Formula & Symmetry & System & Functional & Remark & Result \\
\hline
orthorhombic tridymite (SiO2) & No. 20 & - & PBEsol+D3 & doubtful & harmonic average of the effective mass of holes over crystal directions 2.761 m₀ \\
Cs4CdSc2Cl12 & No. 166 & shear strain of +1.12% between the [11-20] and [1-100] directions & GGA-PBEsol & doubtful & harmonic average of the effective mass of holes over crystal directions 1.707 m₀ \\
K2CdSnI6 & No. 146 & -2% (0001) biaxial strain & r2SCAN meta-GGA & - & harmonic average of the effective mass of holes over crystal directions 0.721 m₀; strain energy E_s 3.074 meV per atom; average in-plane stress (σ_xx + σ_yy)/2 (tensile > 0) -0.554 GPa \\
TlCuBrI & P3m1 & - & GGA-PBEsol & doubtful & harmonic average of the effective mass of holes over crystal directions 0.622 m₀ \\
C10H8Cl2F2N2Pt & No. 2 & at 1.5 GPa & HSE06+D3(BJ) & doubtful & harmonic average of the effective mass of holes over crystal directions 6.213 m₀ \\
Au2TeBr6 & No. 148 & - & rev-vdW-DF2 & - & harmonic average of the effective mass of holes over crystal directions 1.252 m₀; Voigt–Reuss–Hill shear modulus 4.84 GPa; VRH-averaged elastic modulus E 13.37 GPa; C11 30.36 GPa; C12 23.81 GPa \\
CdMn2GeO6 & No. 146 & - & r2SCAN meta-GGA & doubtful & harmonic average of the effective mass of holes over crystal directions 1.891 m₀ \\
LiLuPtGe & No. 216 & - & GGA-PBEsol & - & harmonic average of the effective mass of holes over crystal directions 0.223 m₀; Voigt–Reuss–Hill shear modulus 47.87 GPa; VRH-averaged elastic modulus E 126.1 GPa; C11 152.7 GPa; C12 96.38 GPa \\
Rb2TeSeS4 & P1 & +1.2% uniaxial strain along [001] & GGA-PBEsol & - & harmonic average of the effective mass of holes over crystal directions 1.299 m₀; strain energy E_s 0.159 meV per atom; stress along the uniaxial loading direction (positive for tension) 0.141 GPa \\
Ge4S3Se & Pmm2 & - & r2SCAN+rVV10 & doubtful & harmonic average of the effective mass of holes over crystal directions 0.125 m₀ \\
GaSCl & No. 38 & under biaxial strain of +1.5% in the (001) plane, other dimensions fixed & r2SCAN+D4 & - & harmonic average of the effective mass of holes over crystal directions 1.765 m₀; strain energy E_s 2.351 meV per atom; average in-plane stress (σ_xx + σ_yy)/2 (tensile > 0) 1.136 GPa \\
KTaO3 & No. 221 & -0.5% (110) biaxial strain & HSE06 hybrid DFT & doubtful & harmonic average of the effective mass of holes over crystal directions 1.421 m₀ \\
Pb3Cd2Se2Te3 & No. 160 & - & r2SCAN meta-GGA & - & harmonic average of the effective mass of holes over crystal directions 0.647 m₀ \\
CsTlCu2Br4 & No. 23 & at the lattice parameters of CsTlCu2Cl4 & GGA-PBEsol & - & harmonic average of the effective mass of holes over crystal directions 2.083 m₀ \\
Zn6SSe2Te3 & No. 6 & -1.5% (001) biaxial strain & GGA-PBEsol & - & harmonic average of the effective mass of holes over crystal directions 0.211 m₀; strain energy E_s 4.518 meV per atom; average in-plane stress (σ_xx + σ_yy)/2 (tensile > 0) -1.874 GPa \\
BaBiSe2F & No. 129 & - & GGA-PBEsol & doubtful: two programs disagree under PBEsol & harmonic average of the effective mass of holes over crystal directions 0.304 m₀ \\
chalcopyrite LiInTe2 & - & - & GLLB-SC & - & harmonic average of the effective mass of holes over crystal directions 0.477 m₀ \\
C8H6I2N2 & No. 29 & - & DFT-LDA & - & harmonic average of the effective mass of holes over crystal directions 2.168 m₀ \\
C2H6N4Se2 & No. 14 & +1.5% (001) biaxial strain & PBEsol+D3(BJ) & - & harmonic average of the effective mass of holes over crystal directions 1.313 m₀ \\
KAu2As & No. 63 & - & HLE16 & doubtful & harmonic average of the effective mass of holes over crystal directions 1.022 m₀ \\
B4NP2As & No. 25 & - & DFT-LDA & - & harmonic average of the effective mass of holes over crystal directions 0.290 m₀ \\
C3H9ClGe & No. 11 & at 4 GPa & DFT-LDA & - & harmonic average of the effective mass of holes over crystal directions 1.365 m₀ \\
C4H4N8O2 & No. 14 & +2.4% axial strain in the [001] direction & rVV10 & doubtful & harmonic average of the effective mass of holes over crystal directions 3.295 m₀ \\
NaLiZnS2 & No. 156 & +0.75% (0001) biaxial strain & GGA-PBEsol & - & harmonic average of the effective mass of holes over crystal directions 0.687 m₀; strain energy E_s 0.708 meV per atom; average in-plane stress (σ_xx + σ_yy)/2 (tensile > 0) 0.834 GPa \\